Simulation summary

compound & space group & system & method & remark & result \\
\hline
tricobalt tetrasulfide & Fd-3m, #227 & (110) plane strained biaxially by +1.5%, remaining dimensions unchanged & PET-MAD-S 1.6 (machine-learned potential) & - & energy relative to the unstrained cell 5.861 meV/atom; mean in-plane stress, positive in tension 4.196 GPa \\
LiHSbNbO$_{6}$ & R3, #146 & - & DFT (PBE) & doubtful & hole mass (harmonic mean over directions) 2.071 m_e \\
alpha-AgSbS2 & C2/c & -0.75% uniaxial strain along [001] & MACE-MPA-0 (machine-learned potential) & - & energy relative to the unstrained cell 0.134 meV/atom; uniaxial stress, positive in tension -0.230 GPa \\
bct indium & - & - & DFT (PBEsol) & - & resistivity times mean free path, ρλ (in the basal plane) 7.334 10⁻¹⁶ Ω m²; resistivity times mean free path, ρλ (along c) 7.867 10⁻¹⁶ Ω m² \\